DFT results

formula, theory, remark, result
SiF2CH3 adsorbed on Mo/Si-terminated tetragonal MoSi2(110), rev-vdW-DF2, -, nearest-neighbour Si_ads–Mo_surf distance 2.57 Å; d(C–H) in the adsorbate 1.10 Å; d(C–Si) in the adsorbate 1.88 Å; d(Si–F) in the adsorbate 1.64 Å
SiF adsorbed on Mo(111), rev-vdW-DF2, "some starts fell apart, so it may be short-lived", nearest-neighbour Si_ads–Mo_surf distance 2.56 Å; d(F–Si) in the adsorbate 1.65 Å
SiH2OH surface species on a Mo5Si3(110) slab with silicon termination, rev-vdW-DF2, -, nearest-neighbour Si_ads–Mo_surf distance 2.47 Å; nearest-neighbour H_ads–Mo_surf distance 1.81 Å; d(O–H) in the adsorbate 0.97 Å; d(O–Si) in the adsorbate 1.66 Å; maximum Si-H bond length within the adsorbate 1.66 Å
cyclo[CH(SiI)CHCHCHCH] adsorbed on Si-terminated Mo3Si(110), rev-vdW-DF2, -, nearest-neighbour Si_ads–Mo_surf distance 2.43 Å; shortest bond from adsorbate Si to surface Si 2.54 Å; nearest-neighbour C_ads–Mo_surf distance 2.20 Å; nearest-neighbour C_ads–Si_surf distance 1.95 Å; d(I–Si) in the adsorbate 2.51 Å; d(Si–C) in the adsorbate 1.92 Å